Q: What does r2SCAN+D4 give for a sheet of SiSe in Cmc21 (1 layer)?
A: The mean electron effective mass is 0.37 m_e.

Q: What does MS-B86bl give for Cs3RbNa2As2 in P3m1?
A: The mean electron effective mass is 0.18 m_e.

Q: What does rVV10 give for a sheet of AsS2 in C2 (2 layers)?
A: The mean electron effective mass is 0.69 m_e.

Task: estimate the HISS result for AgMnBr3 in C2/m.
Answer: mean electron effective mass 0.30 m_e

Task: estimate the r2SCAN+D3(BJ) result for Al2Te2ClI in P1.
Answer: mean electron effective mass 0.35 m_e

Task: estimate the GGA-PBEsol result for α-PbO2-type SnO2.
Answer: mean electron effective mass 0.17 m_e
Measurements on SnO2 (P42/mnm) find an electron mass of 0.3 m_e (density-of-states).

Q: What does GGA-PBEsol give for Na2Li2SrP2 in R-3m?
A: The mean electron effective mass is 0.39 m_e.

Q: What does r²SCAN give for Rb2CdZn2O4 in C2/m?
A: The mean electron effective mass is 0.33 m_e.

Q: What does LDA give for a sheet of Ga2SeS?
A: The mean electron effective mass is 0.19 m_e.

Q: What does GGA-PBEsol give for BaCaAl4Se4Te4 in C222?
A: The mean electron effective mass is 0.39 m_e.

Q: What does r2SCAN+D3(BJ)-ATM give for wolframite-type GaNbO4?
A: The mean electron effective mass is 1.08 m_e.

Task: estimate the r²SCAN result for AgInGeO4 in I-4.
Answer: mean electron effective mass 0.29 m_e

Task: estimate the HISS result for InAl2B2As5 in Cm.
Answer: mean electron effective mass 0.32 m_e

Q: What does r²SCAN give for In4Al4P6SbAs in Cm (remark: doubtful)?
A: The mean electron effective mass is 0.33 m_e.

Q: What does SG4 give for a sheet of SnTeS4 in C2/m (3 layers)?
A: The mean electron effective mass is 0.40 m_e.

Task: estimate the r²SCAN result for AlGa3P4S12Se4 in P1.
Answer: mean electron effective mass 0.91 m_e

Q: What does MVS give for Sc3AlAs4S16 in I-4?
A: The mean electron effective mass is 0.83 m_e.

Task: estimate the r²SCAN result for LiCu2TaSe4 in P-42m.
Answer: mean electron effective mass 0.97 m_e

Q: What does optPBE-vdW give for Hf4TeS3H4Br4 in R3m?
A: The mean electron effective mass is 0.77 m_e.

Q: What does r2SCAN+SOC give for CuGa2AsSe2 in Cmc21?
A: The mean electron effective mass is 0.07 m_e.

Task: estimate the r²SCAN result for CsInVCl6 in P312 (remark: not the ground state).
Answer: mean electron effective mass 0.98 m_e

Task: estimate the r²SCAN result for Pb2SiGeO6 in Fm-3m.
Answer: mean electron effective mass 0.25 m_e

Task: estimate the LDA result for Pb4SnTe5 in I4/mmm.
Answer: mean electron effective mass 0.12 m_e

Task: estimate the vdW-DF-cx result for MgCdSSe in Cm.
Answer: mean electron effective mass 0.17 m_e

Q: What does r2SCAN+D3(BJ) give for a sheet of stibnite Sb2S3 in Pnma (1 layer)?
A: The mean electron effective mass is 0.22 m_e.

Task: estimate the r²SCAN result for MgZnPb6S8 in P-1 (remark: doubtful).
Answer: mean electron effective mass 0.28 m_e

Task: estimate the GGA-PBEsol result for TiSi2C3 in Imm2.
Answer: mean electron effective mass 0.37 m_e

Q: What does MGGAC give for BaMnAs2O8 in C2/m (remark: not the ground state; doubtful)?
A: The mean electron effective mass is 1.87 m_e.

Q: What does sX-LDA give for MgCdTe2 in Cm?
A: The mean electron effective mass is 0.13 m_e.

Q: What does mTASK give for CaAl2Te4 in I422?
A: The mean electron effective mass is 0.32 m_e.

Q: What does LDA give for Pt3NiO8 in R-3m (remark: doubtful)?
A: The mean electron effective mass is 2.23 m_e.

Task: estimate the rMS-RPBEl result for K4H3F in I4/mmm.
Answer: mean electron effective mass 0.84 m_e